At the r²SCAN level, F on Te's site next to a vacancy of Cd in zinc-blende CdTe (F-43m) (charge +1, atom: Te with 1 Te at 2.81 Å and 2 Cd at 2.87 to 2.91 Å, 2.2 Å from the defect) shows a Bader charge of Te (ground state) of -0.29 e and a change in the Bader charge of Te (from the perfect crystal) of 0.31 e.